Computed values

Crystal; Space group; Case; Functional; Remark; Result
orthorhombic MoPt2Si3; Pmc2_1, No. 26; Ni atom occupying a Pt lattice site (10-fold site), 1 out of 8; DFT-r2SCAN; -; substitution energy E_sub 0.60 eV
ScNi8P2; C2/m; -; DFT-r2SCAN; -; "lattice parameter a 10.53 Å; length of lattice vector b 3.599 Å; lattice constant c 8.364 Å; ρ_calc 7.506 g/cm3; average nearest-neighbor distance 2.211 Å; angle β between the conventional lattice vectors a and c 126.4 deg"
orthorhombic ZnSiO3; Pnc2, No. 30; -; rigid-ion Morse (force field); without LO-TO splitting; ω_max(Γ) 935 cm⁻¹
tetragonal TaNbSi2P2; P4mm, No. 99; -; DFT-PBEsol; -; density of states within about 0.4 eV of the Fermi energy 0.228 states/eV per atom